{"compound": "amorphous Ga₂O₃ (a-Ga₂O₃)", "system": "Ga atom (bonded to 5 O; 2.84 Å from the defect) at interstitial H (charge -1; as a hydroxyl; nearest metals Ga at 2.4 Å, Ga at 2.4 Å, Ga at 2.5 Å, Ga at 2.8 Å and Ga at 3.2 Å)", "method": "r2SCAN", "remark": "such values missed their lab check; a learned potential made the glass; metals trap two of the electrons, and in HSE06 such forms are almost never as stable as charge +1; includes a lasting rearrangement of the glass", "quadrupole coupling C_Q of ⁷¹Ga [MHz]": 13.2, "field-gradient asymmetry η": 0.62}
{"compound": "bare α-Al2O3(0001)", "system": "Al atom (bonded to 2 C and Cl, and to 3 O of the surface) of intact adsorbed AlMe2Cl, coverage 0.73 per nm²", "method": "r2SCAN ΔSCF on r2SCAN+rVV10 geometries", "remark": "its lab check passed, but had no case like this", "core-level Al 2p3/2 binding-energy shift (relative to the substrate's own line) [eV]": 1.38, "initial-state part of the Al 2p3/2 shift (relative to the substrate's own line) [eV]": 1.47, "final-state (screening) part of the Al 2p3/2 shift (relative to the substrate's own line) [eV]": -0.09}
{"compound": "amorphous InGaZnO₄ (a-InGaZnO₄)", "system": "Zn atom (with a share of the trapped electrons; neighbours O at 1.94, 2.14 and 2.19 Å; nearest metal In at 2.58 Å; 3.68 Å from the defect) at interstitial H (charge -1; as a hydroxyl; nearest metals Ga at 2.5 Å, Ga at 2.5 Å, Zn at 2.6 Å, Zn at 3.0 Å and In at 3.3 Å)", "method": "HSE06 on r2SCAN geometries", "remark": "such values missed their lab check; a learned potential made the glass; it may ionize in a larger cell; metals trap two of the electrons, and in HSE06 such forms are almost never as stable as charge +1; includes a lasting rearrangement of the glass", "quadrupole coupling C_Q of ⁶⁷Zn [MHz]": -23.5, "field-gradient asymmetry η": 0.80}
{"compound": "gas-phase dissociative electron attachment e⁻ + Zr(OtBu) → Zr + OtBu⁻", "method": "CCSD(T)//ωB97X-D3(BJ)", "remark": "not checked against measurements; an atom's spin-orbit lowering may be too small", "thermochemical threshold energy at 0 K [eV]": 3.23}
{"compound": "vapor-phase conversion of RhCl(CO) into RhH(CH₃O)Cl(CO) via CH₃OH oxidative addition", "method": "ωB97X-D3(BJ)", "activation entropy at 298 K and 1 bar (from separated reactants, triplet path) [J/(mol K)]": -132.4, "zero-point contribution to the activation enthalpy (from separated reactants, triplet path) [kJ/mol]": -11.6}
{"compound": "amorphous In-Zn mixed oxide with a molar In-to-Zn ratio of 2:1", "system": "O atom (neighbours Zn at 2.00 Å (which has 4 O), In at 2.08 Å (4 O), In at 2.17 Å (5 O), In at 2.31 Å (6 O); 2.79 Å from the defect) at an O vacancy (charge +1; the missing O was bonded to 3 In; nearest metals In at 1.9 Å, In at 2.1 Å, In at 2.2 Å, Zn at 3.5 Å and Zn at 3.6 Å)", "method": "HSE06 on r2SCAN geometries", "remark": "not checked against measurements; a learned potential made the glass; the structure isn't a minimum in HSE06; it may ionize in a larger cell; this form is never the stable one in HSE06", "isotropic ¹⁷O hyperfine coupling [MHz]": -55.3, "principal ¹⁷O hyperfine value (smallest in size) [MHz]": -46.1, "principal ¹⁷O hyperfine value (middle in size) [MHz]": -46.5, "principal ¹⁷O hyperfine value (largest in size) [MHz]": -73.4}
{"compound": "orthorhombic Pca2_1 Hf₀.₅Zr₀.₅O₂ with Gd and Ti on 12.5% and 6.25% of the cation sites and compensating V_O on 3.12% of the O sites", "system": "stress-free, one quasi-random Hf13Zr13Gd4Ti2O62 cell", "method": "HSE06", "remark": "not checked against measurements; the polar phase is strongly distorted", "mean optical permittivity": 4.51}
{"compound": "orthorhombic Al₃Ni₂La", "space_group": "Cmcm", "system": "r2SCAN structure, axes c < b < a", "method": "r2SCAN + Boltzmann transport with a constant mean free path", "remark": "not checked against measurements", "transverse orbital magnetoresistance Δρ/ρ (averaged over three axes, with field times mean free path at 100 T nm) [%]": 2.1, "transverse orbital magnetoresistance Δρ/ρ (averaged over three axes, with field times mean free path at 1000 T nm) [%]": 53, "longitudinal orbital magnetoresistance Δρ/ρ (averaged over three axes, with field times mean free path at 100 T nm) [%]": 1.2, "longitudinal orbital magnetoresistance Δρ/ρ (averaged over three axes, with field times mean free path at 1000 T nm) [%]": 19}
{"compound": "intermediate in the aqueous cleavage of the Si-H bond of SiH2(SiH3)-H (a cluster model of silicon) by HF2⁻", "system": "3 further explicit waters, etchant at 1 mol/L, associative path; at this point: adduct", "method": "B3LYP-D4/C-PCM", "Si-H distance (bond to the leaving group) [Å]": 1.490, "Si-F distance (new bond) [Å]": 1.936, "angle between the new bond and the bond to the leaving group [degrees]": 86}
{"compound": "TiSi", "space_group": "Pnma", "system": "(210) surface, outer planes as cut: Ti2/Si2/Si2/Ti2 at depths of 0.0/0.1/1.8/1.9 Å, axes: 6.5 × 3.6 × 5.0 Å", "method": "rev-vdW-DF2", "remark": "not checked against measurements", "work function [eV]": 4.07}
{"compound": "Si(110) surface with all other sites capped by H", "system": "band of the bend of SiH bonded to Ge and two Si (2 modes per cell) at the reacting site after the step Cl* + H* → HCl(g) (at two bonded surface atoms (Ge-Cl and Ge-H)), 1.3 nm² cell", "method": "rev-vdW-DF2", "remark": "the product may have lower forms", "harmonic wavenumber (intensity-weighted mean) [cm-1]": 590}
{"compound": "H₃PO₄-induced splitting of the Si–N bond in a water-solvated silicon nitride cluster (Si(NH₂)₂(OH)-NH₂)", "system": "3 further explicit waters, etchant at 1 mol/L, associative path", "method": "r2SCAN-D4/SMD//B3LYP-D4", "remark": "this method missed its lab check", "Gibbs energy of the reactant complex relative to the separated reactants (25 °C) [kJ/mol]": -23.1, "Gibbs energy of the first transition state relative to the separated reactants (Si-O forms and H transfer, 25 °C) [kJ/mol]": -5.1, "Gibbs energy of the first intermediate relative to the separated reactants (adduct, 25 °C) [kJ/mol]": -84.3, "Gibbs energy of the second intermediate relative to the separated reactants (adduct, 25 °C) [kJ/mol]": -84.6, "Gibbs energy of the second transition state relative to the separated reactants (Si-N breaks, 25 °C) [kJ/mol]": -40.8, "Gibbs energy of the product complex relative to the separated reactants (25 °C) [kJ/mol]": -91.5}